Simulation summary

Mo5O12F3 [P1]
functional: r²SCAN+U
conduction-band effective mass at 13° from [011]: 0.32 m_e
conduction-band effective mass at 25° from [11−1]: 0.47 m_e

K2CeUN4 [P2/m]
functional: r²SCAN shifted to the HSE06 gap + SOC
computed onset–gap separation (E_onset − E_gap): 0.44 eV
lowest photon energy with direct absorption coefficient α_dir ≥ 10 μm⁻¹: 3.25 eV
direct optical absorption coefficient α at λ = 589 nm: 0.00 per μm
ideal PCE at 0.5 μm absorber thickness (direct transitions only): 5.7 %